Within r²SCAN, hexagonal Ca₃Ga₈La (space group P6/mmm, hexagonal) is found to have a magnetic moment of 0.0 μB per atom.